Calculated properties

crystal & space group & case & method & remark & substitution energy [eV] \\
\hline
yttrium scandium aluminum nitride (YSc₂AlN₄) & No. 65 & P_N center (next to 1 Al, 4 Sc and 1 Y), substituted fraction x = 1/16 & PET-OMAD-S (machine-learned potential) & - & 3.2 \\
MgLi₃ intermetallic & No. 221 & Pb_Li center, substituted fraction x = 1/24 & DFT (PBEsol) & doubtful & -1.1 \\
Sn₂Ge₃Si₇ & No. 6 & C_Ge center (site 2 of 3), substituted fraction x = 1/6 & DFT (r2SCAN) & - & 1.9 \\
Ti5Te4 & I4/m & Ce substituting for Ti (12-fold site), 1 in 15 & DFT (r2SCAN) & - & 0.8 \\
In3Se4 & R-3m & Ca substituting for In (3-fold site), 1 in 12 & r²SCAN+D3(BJ) & doubtful & -2.7 \\
Ga₆AlAs₄Sb₃ & No. 8 & Bi_Sb center (site 3 of 3), substituted fraction x = 1/9 & DFT (PBEsol) & - & 0.5 \\
hafnium niobium carbide (HfNb₂C₂) & No. 12 & Na_Hf center, substituted fraction x = 1/7 & DFT (PBEsol) & - & 4.7 \\
lutetium vanadium oxide (LuVO₄) & No. 15 & Pt_Lu center, substituted fraction x = 1/4 & r²SCAN+D3(BJ)-ATM & - & 11.6 \\
ilmenite-type LiNbO₃ & No. 148 & Ir_Nb center, substituted fraction x = 1/8 & SevenNet-0 (machine-learned potential) & - & 7.2 \\
La₆As₃TeSe₂ & No. 2 & S_Se center, substituted fraction x = 1/6 & hybrid DFT (HSE06) & doubtful: it includes the strain energy of another functional's geometry & -0.1 \\
BaSr2Mg & C2/m & Cd substituting for Mg, 1 in 8 & DFT (PBEsol) & - & -0.5 \\
Ruddlesden-Popper Ba₂ZrO₄ & - & Sr_Ba center, substituted fraction x = 1/10 & MACE-MPA-0 (machine-learned potential) & - & 0.0 \\